DFT results

AlN(0001), with three F for every four top Al atoms, surface Al atom (bonded to F and 3 N; 1.8 Å below the adsorbate-free surface's top heavy atom; Al-F 1.66 Å, Al-N 1.88 to 1.91 Å) beside intact adsorbed Hf(NMe2)4, coverage 1.00 per nm² by PBEsol ΔSCF on r2SCAN+rVV10 geometries (remark: its lab check passed, but had no case like this; the slab has an unscreened polarization field; partly dissociated, with a bond stretched by over 18%; the slab's own field lowers the top's lines by roughly 0.55 eV against the substrate's; its calibration, in a metal, may not carry over; a bond of the surface opens) → binding energy Eb of the aluminum 2p3/2 level with respect to the vacuum level of the surface without adsorbates (calibrated to one measured line) 79.48 eV
amorphous phase of In-Ga-Zn-O with 4:2:3 cation stoichiometry, Zn atom (neighbours O at 1.92, 2.01 and 2.14 Å; nearest metal Zn at 2.68 Å; 3.04 Å from the defect) with the most spin in its sphere at an O vacancy holding one H (charge 0; as H on metal; the missing O was bonded to 3 In; nearest metals In at 2.0 Å, In at 2.0 Å, In at 2.3 Å, Zn at 2.8 Å and Zn at 3.0 Å) by LAK on r2SCAN geometries (remark: not checked against measurements; a learned potential made the glass; it may ionize in a larger cell; the isotropic part lacks core polarization; this form is never the stable one in HSE06) → contact hyperfine coupling to the Zn-67 nucleus 549 MHz, smallest-magnitude principal value of the ⁶⁷Zn hyperfine tensor 537 MHz, principal ⁶⁷Zn HFCC (middle in magnitude) 539 MHz, largest-magnitude principal component of the zinc-67 hyperfine interaction 572 MHz
CHCHCCHCHCHO* → CHCHCCHCHCO* + H* on Rh(100) by harmonic transition-state theory on optB88-vdW//rev-vdW-DF2 (remark: the same calculation in rev-vdW-DF2 missed its lab check on barriers) → log10 kf(200 °C) in s⁻¹ 11.4, log10 kf(300 °C) in s⁻¹ 11.8, log10 kf(400 °C) in s⁻¹ 12.0, log₁₀(k_−1/s⁻¹), reverse step, per site with θ = 1 for each reacting adsorbate, T = 300 °C 7.0
clean Ir(111), C atom (in C5H7O2; bonded to H and 2 C, and to Ir of the surface) of the adsorbed product of the step Cu(acac)2 → Cu(acac)* + acac*, coverage = 0.98/nm2 by PBEsol ΔSCF on r2SCAN+rVV10 geometries (remark: not checked against measurements; the product may have lower forms) → shift in C 1s core ionisation energy (binding energy plus adsorbate-free surface work function) relative to carbon attached to 4 H in CH4 gas -0.92 eV